Simulation summary

a layer of Cl(ads) on Si-terminated C49-TiSi2(021) (axis convention a < c < b) (1.36 nm² cell) was studied in RPBE//rev-vdW-DF2 (remark: not checked against measurements; the surface itself rearranges; at best metastable in rev-vdW-DF2; may be far too high, as forms that rebuild the surface were set aside), where its integral formation energy per adsorbate at 11.1 nm⁻², referred to gaseous Cl2 equals -1.43 eV.

an adlayer of CHC on Ru(0001) (1.02 nm² cell) was studied in rev-vdW-DF2, where its average formation energy per adsorbate at a coverage of 7.9 nm⁻², relative to gas-phase CH4 and H2 equals 2.61 eV.

Within r²SCAN+rVV10//rev-vdW-DF2, an atomic F adlayer on the Ni/Si-terminated NiSi(010) surface (b < a < c) (1.16 nm² cell) (remark: not checked against measurements) is found to have an integral formation energy per adsorbate at 0.9 nm⁻², referred to gaseous F2 of -4.60 eV, an integral formation energy per adsorbate at 3.5 nm⁻², referred to gaseous F2 of -4.61 eV and an integral formation energy per adsorbate at 6.9 nm⁻², referred to gaseous F2 of -4.58 eV.

OH on NiAl(110) with mixed Al/Ni termination (0.94 nm² cell) was studied in RPBE//rev-vdW-DF2 (remark: not checked against measurements; lies above a mixture of thinner and denser layers in rev-vdW-DF2), where its average formation energy per adsorbate at a coverage of 4.3 nm⁻², relative to gas-phase H2O and H2 equals -0.37 eV, its average formation energy per adsorbate at a coverage of 6.4 nm⁻², relative to gas-phase H2O and H2 equals -0.38 eV and its average formation energy per adsorbate at a coverage of 8.5 nm⁻², relative to gas-phase H2O and H2 equals -0.41 eV.

tungsten adatoms on the (110) face of tungsten (1.14 nm² cell) was studied in RPBE//rev-vdW-DF2 (remark: not checked against measurements; lies above a mixture of thinner and denser layers in rev-vdW-DF2), where its E_f per adsorbate at 3.5 nm⁻² (average, referenced to bulk W) equals 0.87 eV, its E_f per adsorbate at 5.3 nm⁻² (average, referenced to bulk W) equals 0.79 eV, its E_f per adsorbate at 7.0 nm⁻² (average, referenced to bulk W) equals 0.54 eV, its E_f per adsorbate at 8.8 nm⁻² (average, referenced to bulk W) equals 0.49 eV, its E_f per adsorbate at 10.5 nm⁻² (average, referenced to bulk W) equals 0.33 eV and its E_f per adsorbate at 12.3 nm⁻² (average, referenced to bulk W) equals 0.21 eV.

Within r²SCAN+rVV10//rev-vdW-DF2, (CH3)3CN adlayer on the Mo(110) surface (1.12 nm² cell) (remark: not checked against measurements; a forced packing, past saturation) is found to have a mean energy of formation per adspecies at a surface density of 4.5 nm⁻², relative to CH4(g), NH3(g) and H2(g) of 2.11 eV.

Within RPBE//rev-vdW-DF2, an adlayer of CHC on the Si-terminated (111) surface of NiSi2 (1.15 nm² cell) (remark: not checked against measurements; the surface itself rearranges; at best metastable in rev-vdW-DF2; may be far too high, as forms that rebuild the surface were set aside) is found to have an average formation energy per adsorbate at a coverage of 13.9 nm⁻², relative to gas-phase CH4 and H2 of 4.62 eV.

an adlayer of atomic Br on Al-terminated Al3Ta(110) (1.4 nm² cell) was studied in RPBE//rev-vdW-DF2 (remark: not checked against measurements; the surface itself rearranges; may be far too high, as forms that rebuild the surface were set aside), where its integral formation energy per adsorbate at 7.9 nm⁻², referred to gaseous Br2 equals -1.49 eV, its integral formation energy per adsorbate at 8.6 nm⁻², referred to gaseous Br2 equals -1.38 eV and its integral formation energy per adsorbate at 10.0 nm⁻², referred to gaseous Br2 equals -1.17 eV.

an adlayer of atomic O on Si-terminated hexagonal MoSi2(10-11) (1.07 nm² cell) was studied in r²SCAN+rVV10//rev-vdW-DF2 (remark: not checked against measurements), where its integral formation energy per adsorbate at 0.9 nm⁻², referred to gaseous O2 equals -3.57 eV.

Within optB88-vdW//rev-vdW-DF2, an adlayer of NH2 on Si-terminated CoSi2(111) (1.12 nm² cell) (remark: not checked against measurements) is found to have an average formation energy per adsorbate at a coverage of 0.9 nm⁻², relative to gas-phase NH3 and H2 of -0.85 eV, an average formation energy per adsorbate at a coverage of 3.6 nm⁻², relative to gas-phase NH3 and H2 of -0.73 eV, an average formation energy per adsorbate at a coverage of 5.4 nm⁻², relative to gas-phase NH3 and H2 of -0.70 eV and an average formation energy per adsorbate at a coverage of 8.1 nm⁻², relative to gas-phase NH3 and H2 of -0.69 eV.

atomic fluorine on the Si-terminated (011) face of PtSi (axes b < a < c) (1.58 nm² cell) was studied in rev-vdW-DF2 (remark: not checked against measurements; lies above a mixture of thinner and denser layers in rev-vdW-DF2; may be far too high, as forms that rebuild the surface were set aside), where its integral formation energy per adsorbate at 5.7 nm⁻², referred to gaseous F2 equals -4.37 eV.

CN adlayer on the Rh(211) surface (1.07 nm² cell) was studied in RPBE//rev-vdW-DF2, where its mean energy of formation per adspecies at a surface density of 9.4 nm⁻², relative to CH4(g), NH3(g) and H2(g) equals 2.95 eV, its mean energy of formation per adspecies at a surface density of 10.3 nm⁻², relative to CH4(g), NH3(g) and H2(g) equals 3.05 eV and its mean energy of formation per adspecies at a surface density of 11.2 nm⁻², relative to CH4(g), NH3(g) and H2(g) equals 3.24 eV.

CN adlayer on the Ir(211) surface (1.09 nm² cell) was studied in RPBE//rev-vdW-DF2, where its mean energy of formation per adspecies at a surface density of 0.9 nm⁻², relative to CH4(g), NH3(g) and H2(g) equals 2.32 eV, its mean energy of formation per adspecies at a surface density of 2.7 nm⁻², relative to CH4(g), NH3(g) and H2(g) equals 2.27 eV, its mean energy of formation per adspecies at a surface density of 4.6 nm⁻², relative to CH4(g), NH3(g) and H2(g) equals 2.48 eV, its mean energy of formation per adspecies at a surface density of 5.5 nm⁻², relative to CH4(g), NH3(g) and H2(g) equals 2.59 eV, its mean energy of formation per adspecies at a surface density of 6.4 nm⁻², relative to CH4(g), NH3(g) and H2(g) equals 2.69 eV and its mean energy of formation per adspecies at a surface density of 8.2 nm⁻², relative to CH4(g), NH3(g) and H2(g) equals 2.84 eV.

Within RPBE//rev-vdW-DF2, atomic fluorine on the Si-terminated (011) face of IrSi (axes b < a < c) (1.57 nm² cell) (remark: not checked against measurements; the surface itself rearranges; may be far too high, as forms that rebuild the surface were set aside) is found to have an integral formation energy per adsorbate at 7.6 nm⁻², referred to gaseous F2 of -3.59 eV.

Within RPBE//rev-vdW-DF2, NH-covered Si-terminated ZrSi2(021) (c < a < b setting) (0.92 nm² cell) (remark: not checked against measurements; the surface itself rearranges) is found to have an average formation energy per adsorbate at a coverage of 8.7 nm⁻², relative to gas-phase NH3 and H2 of -0.15 eV, an average formation energy per adsorbate at a coverage of 10.9 nm⁻², relative to gas-phase NH3 and H2 of -0.10 eV and an average formation energy per adsorbate at a coverage of 13.1 nm⁻², relative to gas-phase NH3 and H2 of 0.02 eV.

SiH3 adlayer on the Co(0001) surface (0.85 nm² cell) was studied in rev-vdW-DF2 (remark: not checked against measurements), where its average formation energy per adsorbate at a coverage of 1.2 nm⁻², relative to gas-phase SiH4 and H2 equals -1.68 eV and its average formation energy per adsorbate at a coverage of 2.4 nm⁻², relative to gas-phase SiH4 and H2 equals -1.53 eV.

oxygen adatom layer on the silicon-terminated NbSi2(10-12) surface (1.53 nm² cell) was studied in optB88-vdW//rev-vdW-DF2 (remark: not checked against measurements; the surface itself rearranges; may be far too high, as forms that rebuild the surface were set aside), where its integral formation energy per adsorbate at 18.2 nm⁻², referred to gaseous O2 equals -3.77 eV and its integral formation energy per adsorbate at 20.9 nm⁻², referred to gaseous O2 equals -3.70 eV.

OH adlayer on Si-terminated MnP-type RhSi(011) (b < a < c) (1.58 nm² cell) was studied in rev-vdW-DF2 (remark: not checked against measurements; the surface itself rearranges), where its average formation energy per adsorbate at a coverage of 11.4 nm⁻², relative to gas-phase H2O and H2 equals -0.68 eV.

Within r²SCAN+rVV10//rev-vdW-DF2, an adlayer of TiCp on Al-terminated γ-TiAl(110) (1.83 nm² cell) (remark: not checked against measurements; the energy of spin polarization is rev-vdW-DF2's; the slab's lower magnetic state isn't used) is found to have a mean energy of formation per adsorbate from Ti(s), CH4(g) and H2(g) at 2.7 per nm² of 4.41 eV.

Within RPBE//rev-vdW-DF2, the N-terminated (10-11) surface of ε-phase TaN with a layer of adsorbed F atoms (1.12 nm² cell) (remark: not checked against measurements; the surface itself rearranges; may be far too high, as forms that rebuild the surface were set aside) is found to have an integral formation energy per adsorbate at 17.9 nm⁻², referred to gaseous F2 of -3.44 eV.